{"formula": "h-boron nitride", "case": "antisite nitrogen on the boron sublattice, at the measured lattice, charge +1, spin 1/2, about D3h symmetry, nucleus: B with 3 N at 1.44 to 1.46 Å, 4.35 Å from the atom with the most spin, mean of 3 alike", "xc": "DD-PBE0 on HSE06 geometries", "¹¹B Fermi contact term A_iso [MHz]": -1.02, "axial part b of the boron-11 hyperfine tensor (where A∥ = a + 2b) [MHz]": 0.33, "nuclear quadrupole coupling constant of ¹¹B [MHz]": 3.72, "spin density integrated over the atom's Voronoi cell [electrons]": 0.002}